Computed values

At the r2SCAN with HSE06 band edges level, Sb on Rh's site in Sr2RhSbO6 (P21/c) (in the growth that favours it most) (remark: further charges may be stable) shows a formation energy (E$_F$ = E$_g$/2) of 0.22 eV. According to r2SCAN meta-GGA, Dy$_5$Tl$_3$(0001) surface (P6$_3$/mcm, hexagonal) (terminated by half a layer of Dy, with Dy$_3$Tl$_3$ beneath) has an azimuthally averaged tensile surface stress of 0.2 N/m. According to r2SCAN meta-GGA, La$_2$W$_2$O$_9$(001) surface (P$\bar{1}$, triclinic) (O-terminated, with O and O beneath) has a change in distance of the outermost O atoms from the slab midplane on relaxation of 0.06 Å. At the r2SCAN+U level, weberite-type Ag$_2$ZnFeF$_7$(110) surface (terminated by half a layer of F, with F and F beneath) shows an averaged surface energy E$_{surf}$ of 0.46 J/m2, a depth of empty surface states below the conduction band minimum of 0.19 eV and a mean direction-averaged surface stress (tensile positive) of 1.1 N/m. At the r2SCAN+U+rVV10 level, Tl$_2$MnF$_5$·H$_2$O(110) surface (Cmcm, orthorhombic) (terminated by half a layer of Tl, with O beneath) shows an azimuthally averaged tensile surface stress of 0.3 N/m. According to r2SCAN+rVV10, NiBi$_2$ (P$\bar{3}$m1, trigonal) has a calculated energy band gap of 0.00 eV. At the r2SCAN meta-GGA level, the (1 1 0) surface of antiperovskite Mn3AgN (Pm-3m) (terminated by a half layer of MnAgN over 2 Mn) shows a m$_{loc}$ of the uppermost Mn sites of 3.69 μB. According to HSE06 hybrid DFT, the $\mathrm{Si_{i}}$–$\mathrm{Sn_{Si}}$ pair in silicon has an E$_b$ (> 0 is attractive) for $\mathrm{Sn_{Si}}^{×}$ + $\mathrm{Si_{i}}^{••}$ -> ($\mathrm{Sn_{Si}}$–$\mathrm{Si_{i}}$)$^{••}$ of 0.11 eV, an E$_b$ (> 0 is attractive) for $\mathrm{Sn_{Si}}^{×}$ + $\mathrm{Si_{i}}^{×}$ -> ($\mathrm{Sn_{Si}}$–$\mathrm{Si_{i}}$)$^{×}$ of -0.05 eV and an E$_b$ (> 0 is attractive) for $\mathrm{Sn_{Si}}^{×}$ + $\mathrm{Si_{i}}$′ -> ($\mathrm{Sn_{Si}}$–$\mathrm{Si_{i}}$)′ of -0.07 eV. At the r2SCAN meta-GGA level, a self-trapped hole in CaAlO(BO3) (Ccc2) shows an energy gain upon self-trapping of 1.17 eV, an energy level above the valence band maximum of 2.64 eV, a structural distortion energy ΔE$_{dist}$ of 1.47 eV and a hopping barrier of 0.21 eV. At the r2SCAN with HSE06 band edges level, $\mathrm{V_{Si}}$ in SrAg$_2$SiS$_4$ (I222, orthorhombic) (under the most favorable growth conditions for the defect) shows a defect formation energy of the +2 charge state for E$_F$ at the valence band edge of 2.38 eV, a defect formation energy of the +1 charge state for E$_F$ at the valence band edge of 2.16 eV, a defect formation energy of the 0 charge state for E$_F$ at the valence band edge of 1.94 eV, a defect formation energy of the -2 charge state for E$_F$ at the valence band edge of 2.59 eV, a defect formation energy of the -3 charge state for E$_F$ at the valence band edge of 4.08 eV and a defect formation energy of the -4 charge state for E$_F$ at the valence band edge of 4.61 eV. According to HSE06 hybrid DFT, O vacancy in HfSnO4 (Cmmm) (site 4i at 0 0.31 0) (remark: further charges may be stable) has a (2+/0) level relative to the valence band maximum of 2.59 eV, a (2+/0) level's depth below the conduction band minimum of 1.53 eV, an acceptor ionization energy (0/1-) of 4.10 eV and a (0/1-) level's depth below the conduction band minimum of 0.01 eV. At the r2SCAN meta-GGA level, zinc metaborate(110) surface (C2/c, monoclinic) (O-terminated, with B beneath) shows a γ$_{surf}$ of 0.56 J/m2.